Within r²SCAN, Al5B2P2As5 (space group R3m) (+3% biaxial strain in the (0001) plane) is found to have a harmonic average of the effective mass of holes over crystal directions of 0.269 m_0, an E_strained − E_unstrained of 19.33 meV per atom and an average of the two in-plane principal stresses (tension taken as positive) of 5.036 GPa.
α-dimagnesium tricarbide was studied in r²SCAN, where its effective mass of electrons equals 0.46 m_0.
GaBi (space group I4/m) (at 2 GPa) was studied in r²SCAN, where its average volume per atom equals 25 A^3/atom.
MoCoSi4 (space group R-3m, #166) was studied in PBEsol, where its average volume per atom equals 14 A^3/atom.